Simulation summary

We ran PBE0 on cubic perovskite RbHgF3 (Pm-3m) and found that its theoretical Eg is 3.08 eV.